crystal; space group; theory; volume [Å³/atom]
As3Ga3Ir4Se6; R-3; r2SCAN+rVV10; 19.8